Simulation summary

Q: What does HSE06 ΔSCF on r2SCAN+rVV10 geometries give for an F atom (bonded to C; one of 6 alike) of intact adsorbed octafluorocyclobutane on bare monoclinic-phase HfO$_2$ ($\bar{1}$11) substrate (0.76 nm⁻² coverage) (remark: not checked against measurements)?
A: The core-level F 1s binding-energy shift (relative to F bonded to C in gaseous C4F8) is -0.27 eV.

Task: estimate the PBEsol on r2SCAN+rVV10 geometries result for Y in place of Hf at the 180° domain wall on (100) in polar orthorhombic (Pca21) HfO2 (with the tetragonal pattern reversed and the polar layers in register, charge -1, defect at (0, 0, 0) of the non-polar parent's cell, one defect per 51 Å² of wall, wall moving with oxygen crossing the cation plane) (remark: not checked against measurements; uncorrected for its images' field, which can attract the wall).
Answer: barrier for the wall to step through the defect (easier direction) 0.046 eV, barrier for the wall to step through the defect (harder direction) 0.204 eV, highest overall climb for the wall to pass the defect (easier direction) 0.255 eV and highest overall climb for the wall to pass the defect (harder direction) 0.271 eV

Q: What does RPBE//rev-vdW-DF2 give for (CH$_3$)$_3$CN on Mo(110) (remark: the same calculation in rev-vdW-DF2 missed its lab check)?
A: The formation energy (against CH4(g), NH3(g) and H2(g)) is 2.51 eV.

Q: What does r2SCAN give for a Ga atom (bonded to 5 O at 1.88 to 2.02 Å) (the higher in coupling of 2 such) in a-In-Ga-O (cation ratio In:Ga = 1:5) (defect-free, melt-quenched sample 2) (remark: such values missed their lab check; a learned potential made the glass)?
A: The quadrupole coupling C_Q of ⁷¹Ga is 22.3 MHz and the field-gradient asymmetry η is 0.31.

Q: What does r2SCAN give for an O atom (bonded to 1 In and 2 Ga; 3.15 Å from the defect) at interstitial H (charge +1; as a hydroxyl; nearest metals Ga at 2.4 Å, Zn at 2.4 Å, In at 3.1 Å, Ga at 3.3 Å and Ga at 3.3 Å) in amorphous InGaZnO4 of low density (5.24 g/cm³) (remark: such values missed their lab check; a learned potential made the glass)?
A: The quadrupole coupling C_Q of ¹⁷O is 5.33 MHz and the field-gradient asymmetry η is 0.35.

Q: What does r2SCAN+rVV10 give for polar orthorhombic (Pca21) ZrO2 with La on 12.5% of the cation sites and compensating vacancies on 3.12% of the O sites, with the dopants filling adjacent cation planes in turn, normal to the polar phase's b axis (stress-free, Zr28La4O62 cell)?
A: The effective coordination number of La is 6.9, the mean bond length of La is 2.402 Å, the effective coordination number of Zr is 6.5, the mean bond length of Zr is 2.144 Å, the effective coordination number of O is 3.3 and the mean bond length of O is 2.159 Å.

Q: What does r2SCAN+rVV10//rev-vdW-DF2 give for Si atom adsorbed on Ru(0001) at an O precoverage of 11.8 nm⁻² (surface cell area 1.02 nm²) (remark: the same calculation in rev-vdW-DF2 missed its lab check on clean surfaces)?
A: The formation energy (against SiH4(g) and H2(g)) is -0.01 eV and the change in adsorption energy from the clean surface (positive if weaker) is 1.29 eV.

Q: What does ωB97M(2)//PBE0-D3(BJ) give for the gas-phase reaction WOBr → WO + Br (remark: not checked against measurements; spin-orbit coupling is treated only roughly; a ground state's spin is unsure)?
A: The reaction enthalpy at 298 K is 379.4 kJ/mol.

Q: What does PBEsol give for LuRhIn (Pnma, #62) (crystal structure from r2SCAN, cell edges b, a, c in order of increasing length)?
A: The ballistic conductance per area (across the (111) plane) is 0.503 ×10¹⁵ S/m².

Task: estimate the r2SCAN result for F on O's site next to a vacancy of O in cubic Sc2O3 (Ia-3) (in its lowest form at each charge) (remark: not checked against measurements).
Answer: lowest principal value of the elastic dipole (positive if it expands the crystal) (charge +1, Fermi level at the valence band top) 0.4 eV, middle principal value of the elastic dipole (positive if it expands the crystal) (charge +1, Fermi level at the valence band top) 1.1 eV and highest principal value of the elastic dipole (positive if it expands the crystal) (charge +1, Fermi level at the valence band top) 2.8 eV

Q: What does LAK give for interstitial O in a stack of monoclinic HfO2(010) between Mo(110) electrodes with 5.6 more O per nm² (10.1 Å from the electrode's outer plane at interface 1, in the monoclinic HfO2, 9.4×10¹³ per cm²) (remark: one site in one model; the defect moves or rebonds away from this site)?
A: The charge state at the electrode's Fermi level is -2 e, the number of Bader electrons that the electrode gains from the defect is -0.83 and the Bader charge of the O atom is -1.35 e.

Q: What does ωB97M-V//ωB97X-D3(BJ) give for the gas-phase dissociative ionization e⁻ + BCl3(thf) → BCl2(thf) + Cl⁺ + 2 e⁻ (thf: tetrahydrofuran) (remark: not checked against measurements)?
A: The thermochemical threshold energy at 0 K is 18.12 eV.

Task: estimate the HSE06-D3//r2SCAN+rVV10 result for BH$_3$ on an a-Al$_2$O$_3$ surface with an OH density of 7.2 nm⁻² (molecular adsorbate, areal density 0.90 nm⁻²) (remark: not checked against measurements; one small patch, and a learned potential made the glass; the surface is metastable, as it has a lower form; a bond of the surface opens).
Answer: adsorption energy (against half a free B2H6 molecule) -0.66 eV

Q: What does BEEF-vdW on rescaled rev-vdW-DF2 geometries give for Ag in place of one Ir atom 2.3 Å below the Al/Ir-terminated IrAl(110) surface (remark: the same calculation in rev-vdW-DF2 missed its lab check on pure metals)?
A: The substitution energy (Ag taken from solid Ag, Ir returned to solid Ir) is 1.80 eV and the segregation energy (from the like site 4.4 Å deep, negative if this site is favored) is -0.56 eV.

Q: What does transition-state theory on r2SCAN+rVV10 give for tetrakis(dimethylamido)hafnium adsorbed on a full inhibitor layer of 1,2,4-triazole (bound by triazole + NH2* → C2H2N3* + NH3; 3.4 per nm²), less one molecule per cell, on non-crystalline Si$_3$N$_4$ with 4.3 surface NH$_2$ and 4.3 surface NH per square nanometer (1.16 nm² supercell) (remark: not checked against measurements; one patch of a glass that a learned potential made; the slab has a lower form; with estimated vibrations)?
A: The Arrhenius activation energy of molecular desorption (250 °C) is 1.28 eV, the log10 of the prefactor of molecular desorption in s⁻¹ (250 °C) is 22.4, the log10 of the rate constant of molecular desorption in s⁻¹ (150 °C) is 7.1, the log10 of the rate constant of molecular desorption in s⁻¹ (250 °C) is 10.0 and the log10 of the rate constant of molecular desorption in s⁻¹ (350 °C) is 12.0.

Q: What does r2SCAN+rVV10 give for the reaction P-O + H2O → P-OH + H-O of one molecule with one P-O bond in borophosphosilicate glass (BPSG) with 3 B and 2 P atoms per 14 Si atoms (Si$_{28}$B$_6$P$_4$O$_{75}$ cell) (for one 1.57 Å bond taken as typical, with O (linking 1 P and 1 Si at 127°) displaced from the attacked P (4-fold coordinated by O)) (remark: this method missed its lab check on reaction energies; the glass is a bond-switching model)?
A: The reaction energy (from the free gas and the empty glass, negative if favourable) is -0.44 eV.

Task: estimate the r2SCAN result for a Zn atom (bonded to 4 O; 3.06 Å from the defect) at interstitial H (charge +1; as a hydroxyl; nearest metals Zn at 2.4 Å, Ga at 2.4 Å, In at 2.7 Å, Zn at 3.1 Å and In at 3.1 Å) in a-InGaZnO (In:Ga:Zn = 1:3:2) (remark: not checked against measurements; a learned potential made the glass; without the cell's charged background, about 0.2 eV higher per unit of positive charge; with the core hole its sign may differ).
Answer: initial-state Zn 1s binding-energy shift (relative to its element's mean in the defect-free film) -0.42 eV and initial-state Zn 1s binding-energy shift (relative to the same atom without the defect) 0.26 eV

Task: estimate the r2SCAN on r2SCAN+rVV10 geometries result for a surface Co atom (bonded to 9 Co, and to Mo of the adsorbate; 0.2 Å below the adsorbate-free surface's top heavy atom) beside the adsorbed product of the step MoCl4* → MoCl3* + Cl* (earlier: MoCl5 dissociates at its bond to Cl) on bare Co(0001) (coverage 1.19 per nm²) (remark: the product may have lower forms).
Answer: Bader charge of Co (ground state) -0.32 e, Bader charge of Co (with the core hole, counting its charge) -0.35 e, local spin moment of Co (ground state) 1.32 μB and local spin moment of Co (with the core hole) 0.15 μB

Q: What does r2SCAN give for a chlorine interstitial defect in Os$_2$Al$_3$ (I4/mmm, #139)?
A: The relaxation volume (245-site supercell) is 21.8 Å³, the distance from the defect atom to the nearest Al atom is 2.18 Å and the Bader charge of the Cl defect atom is -1.04 e.

Task: estimate the HSE06 on r2SCAN geometries result for GaN (hexagonal, P63mc) with 2.78% Si occupancy on the Ga site (1.2×10²¹ cm⁻³) (periodic dopants in the neutral charge state, lattice vectors of the r2SCAN-relaxed undoped host, spin-orbit effects omitted) (remark: not checked against measurements).
Answer: number of free electrons per dopant 1 and calculated band gap of the undoped host 3.199 eV

Q: What does r2SCAN on r2SCAN+rVV10 geometries give for the reaction Si-Si + HCl → Si-Cl + H-Si of one molecule with one Si-Si bond in hydrogenated amorphous silicon carbide (a-SiC:H, 42 at.% H, Si$_{40}$C$_{44}$H$_{60}$ cell) (Si–Si scission at a site chosen as representative, 2.39 Å bond, target Si bound to 1 H, 2 C and 1 Si, leaving-group Si to 2 C and 2 Si at 95°, 115° and 130° to the cleaved bond) (remark: barely checked against measurements; the glass is a bond-switching model; probably about 0.2 eV too low, to judge by coupled cluster on molecules; the highest of 2 saddles)?
A: The transition-state energy (relative to the free gas and the empty glass) is 2.62 eV and the activation barrier (from the molecule's lowest state beside the bond) is 1.93 eV.

Task: estimate the CCSD(T)//PBE0-D3(BJ) result for the gas-phase reaction MgMeCl → MgCl + Me (remark: not checked against measurements).
Answer: bond dissociation enthalpy at 298 K 267.6 kJ/mol

Task: estimate the HSE06 + Boltzmann transport with a constant relaxation time result for Li2Ga (Cmcm) (r2SCAN structure, axes c < a < b) (remark: the same calculation in r2SCAN missed its lab check on Hall coefficients for a constant mean free path; a component's sign depends on the scattering that is assumed).
Answer: ordinary weak-field Hall coefficient at 295 K (negative if electron-like) (field along a) 1.54 ×10⁻¹⁰ m³/C, ordinary weak-field Hall coefficient at 295 K (negative if electron-like) (field along b) 0.347 ×10⁻¹⁰ m³/C, ordinary weak-field Hall coefficient at 295 K (negative if electron-like) (field along c) 0.487 ×10⁻¹⁰ m³/C and ordinary weak-field Hall coefficient at 295 K (negative if electron-like) (averaged over directions) 0.790 ×10⁻¹⁰ m³/C

Task: estimate the r2SCAN result for oxygen-vacancy–nitrogen complex near the interface of an amorphous HfO$_2$ film on amorphous InGa$_3$Zn$_2$O$_8$ (a-HfO$_2$ side of interface 1, d = 0.2 Å) (remark: one site in one model; a metastable level in HSE06; the glass itself may hold the carrier; includes a wider rearrangement of the stack; the same calculation in HSE06 missed its lab check).
Answer: transition level above valence band of amorphous InGa3Zn2O8 (0/-1) 1.30 eV

Q: What does r2SCAN + T-matrix and Boltzmann transport give for S on O's site in β-Ga2O3 (C2/m) (threefold (two octahedral Ga neighbors) O site, neutral, 1e20 defects/cm³) (remark: this method missed its lab check)?
A: The mean phonon-defect scattering rate from the mass change alone (1.5 THz) is 0.021 ns⁻¹, the mean phonon-defect scattering rate from the mass change alone (2 THz) is 0.075 ns⁻¹, the mean phonon-defect scattering rate from the mass change alone (3 THz) is 0.32 ns⁻¹, the mean phonon-defect scattering rate from the mass change alone (4 THz) is 3.1 ns⁻¹ and the mean phonon-defect scattering rate from the mass change alone (6 THz) is 12 ns⁻¹.

Q: What does transition-state theory on PBE0-D3(BJ)//ωB97M-V with Lindemann falloff give for the gas-phase reaction AlH2F → AlF + H2 (remark: the same calculation in ωB97M-V missed its lab check on main-group rates)?
A: The log10 of the rate constant in s⁻¹ (300 °C, in 100 Pa of N2) is -17.7.

Q: What does r2SCAN+rVV10//rev-vdW-DF2 give for the reaction Ti(CH3CH(CH3)O)(CH3C(CH3)O)* → Ti(CH3CH(CH3)O)* + CH3C(CH3)O* on Si-terminated C54-TiSi2(111) (remark: this method puts whole depositions too far uphill)?
A: The reaction energy (each species adsorbed separately) is 0.12 eV.

Task: estimate the r2SCAN result for bismuth at a substitutional site in Rh (rhodium) (Fm$\bar{3}$m, #225).
Answer: relaxation volume (216-site supercell) 9.3 Å³, distance from the defect atom to the nearest Rh atom 2.76 Å and Bader charge of the Bi defect atom 0.68 e

Task: estimate the r2SCAN+rVV10 result for the IrO$_2$/o-Hf$_{0.5}$Zr$_{0.5}$O$_2$/IrO$_2$ stack in short circuit ((001)-oriented Pca2_1 film, O-terminated (100) electrodes) (8 cation planes thick, ordered alloy, rutile IrO2 strained to fit the film, abrupt single-domain model, polarization counted from cubic fluorite, planes counted from the interface that the polarization points away from) (remark: not checked against measurements; the film became distorted at an interface).
Answer: density of states at the Fermi level in cation plane 1 0.053 per eV per cation, density of states at the Fermi level in cation plane 2 0.0031 per eV per cation, density of states at the Fermi level in cation plane 3 0.00038 per eV per cation, density of states at the Fermi level in cation plane 4 2.6e-05 per eV per cation, density of states at the Fermi level in cation plane 5 1.6e-05 per eV per cation and density of states at the Fermi level in cation plane 6 0.00016 per eV per cation

Task: estimate the PBEsol on HSE06 geometries result for silver at a substitutional site in Si (silicon) (defect charge -2, electron spin 1/2, point symmetry ~C1).
Answer: net spin on all the Ag atoms 0.14 electrons and net spin on all the Si atoms 0.86 electrons

Q: What does transition-state theory on ωB97M(2)//PBE0-D3(BJ) give for the gas-phase reaction GaMe2(OEt) → GaHMe2 + MeCHO (remark: not checked against measurements; the saddle lies below the separated products)?
A: The log10 of the high-pressure rate constant in s⁻¹ (200 °C) is -2.0, the log10 of the high-pressure rate constant in s⁻¹ (300 °C) is 0.7 and the log10 of the high-pressure rate constant in s⁻¹ (400 °C) is 2.6.

Task: estimate the transition-state theory on rev-vdW-DF2//r2SCAN+rVV10 result for the reaction SiH2I2 → SiH2I* + I* at a full inhibitor layer of butanethiol (bound by BuSH → C4H9S* + ½ H2; 5.6 per nm²), less one molecule per cell, on bare (100) face of TiN (at a gas pressure of 10 Pa, in a 1.78 nm² simulation cell) (remark: not checked against measurements; from a constrained structure, not a true saddle; the product can fall back, so it assumes a further step that takes 1 s; the reference layer relaxed to a lower form; the top may be a constrained point on the way into the layer; with estimated vibrations).
Answer: log10 of the net rate per site in s⁻¹, ignoring competing reactions (250 °C) -9.9, log10 of the net rate per site in s⁻¹, ignoring competing reactions (400 °C) -10.6 and log10 of the net rate per site in s⁻¹, ignoring competing reactions (550 °C) -11.0